First-principles data

[HSE06 hybrid DFT] CrRh3 (P-6m2, No. 187): theoretical band-gap energy = 0.0 eV
[WC] PdAl6Ge2 (P31m, No. 157), neutral H interstitial defect, simulation box of 27 atoms: near-Fermi-level density of states (DOS, window half-width ≈ 0.4 eV) = 0.295 states/eV per atom
[HSE06 hybrid DFT] Mg2Y3Au3Zn (Amm2, No. 38), (010) slab, film thickness 13.0 Å: near-Fermi-level density of states (DOS, window half-width ≈ 0.2 eV) = 0.666 states/eV per atom
[DFT (PBEsol)] Ag2Sn (P-62m, No. 189), Ag-site Cd (13-fold site), 1 of 18 replaced: near-Fermi-level density of states (DOS, window half-width ≈ 0.4 eV) = 0.315 states/eV per atom